{"compound": "FeB-type YPt(100)", "space_group": "Pnma, #62", "system": "10.4 Å film", "method": "r²SCAN", "electron work function [eV]": 2.46}
{"compound": "aluminium(001)", "space_group": "Fm-3m, #225", "system": "8.0 Å film", "experiment": "work function 4.41 eV (fcc, (001) face)", "method": "PBEsol", "electron work function [eV]": 4.10}
{"compound": "fcc gold(111)", "system": "18.8 Å film", "experiment": "work function 5.31 eV (fcc, (111) face)", "method": "PBE+D3", "electron work function [eV]": 5.24}
{"compound": "RuPtGeSi", "space_group": "P21", "system": "(001) surface, 14.8 Å film", "method": "r²SCAN", "electron work function [eV]": 4.43}
{"compound": "CoNiSi2(001)", "space_group": "P21, #4", "system": "8.9 Å film", "method": "revPBE", "electron work function [eV]": 4.44}
{"compound": "α-zirconium(0001)", "space_group": "P63/mmc, #194", "system": "10.2 Å film", "experiment": "Zr (P63/mmc): work function 4.12 eV (thermionic emission)", "method": "RPBE", "electron work function [eV]": 4.02}
{"compound": "D022-ordered CrNi3(100)", "system": "5.2 Å film", "method": "PBEsol", "remark": "not the ground state", "electron work function [eV]": 4.82}
{"compound": "rock-salt ZrN", "space_group": "Fm-3m", "system": "(001) surface, 11.4 Å film", "experiment": "ZrN (Fm-3m): work function 3.9 eV", "method": "PBEsol", "electron work function [eV]": 2.39}
{"compound": "TiAu2", "space_group": "I4/mmm", "system": "(110) surface, 12.1 Å film", "method": "PBEsol", "electron work function [eV]": 4.75}
{"compound": "TaVC2(110)", "space_group": "P4/mmm, #123", "system": "4.3 Å film", "method": "revPBE+SOC", "electron work function [eV]": 3.35}
{"compound": "Li3InGa(11-20)", "space_group": "R3m, #160", "system": "6.8 Å film", "method": "PBE", "electron work function [eV]": 3.53}
{"compound": "NbO2", "space_group": "C2/m", "system": "(100) surface, 18.5 Å film", "method": "LDA", "electron work function [eV]": 3.16}